Within HSE, vanadium replacing tin in zinc tin antimonide (I-42d) (10% V-doped) is found to have a largest spin moment on one atom of 2.393 μB.

A neutral gallium monovacancy (V_Ga) in ordered Ba0.5Sr0.5Ga2O4 (P-31m) (calculated in a cell of 42 atoms) was studied in BLYP, where its net spin moment of the cell equals 3 μB and its largest spin moment on one atom equals 0.609 μB.